Simulation summary

crystal	system	theory	remark	result
gaseous Mo(iPr)F5	name: pentafluoro(isopropyl)molybdenum	r2SCAN-D4//ωB97X-D3(BJ)	not checked against measurements	IE_v 10.14 eV; EA (vertical) 2.36 eV; electron affinity E(optimized neutral) − E(optimized anion) 2.98 eV; first VDE of the corresponding monoanion 3.43 eV
amorphous In-Ga-Zn oxide (In:Ga:Zn = 3:2:1)	O atom (bonded to 1 In, 2 Ga and 1 Zn; to 1 In and 2 Ga without the defect; 2.99 Å from the defect) at an O vacancy holding one H (charge -1; as H on metal; the missing O was bonded to 2 In and 1 Zn; nearest metals In at 2.0 Å, Zn at 2.3 Å, In at 2.5 Å, Ga at 2.8 Å and Ga at 3.4 Å)	r²SCAN	not checked against measurements; a learned potential made the glass; it may ionize in a larger cell; metals trap two of the electrons, and in HSE06 such forms are almost never as stable as charge +1; without the cell's charged background, about 0.2 eV higher per unit of positive charge; with the core hole its sign may differ	initial-state chemical shift of the O 1s binding energy from its mean in the defect-free film 0.58 eV; initial-state O 1s core-level binding energy shift relative to the same atom in the defect-free structure 0.12 eV